Simulation summary

Task: estimate the optB88-vdW result for a neutral missing rhodium atom (5-fold site) in tetragonal La₂Rh₃ZnP₄ [P4̄m2, tetragonal] (30-atom cell).
Answer: mean density of states in a window of roughly ±0.4 eV centred on EF 0.379 states/eV per atom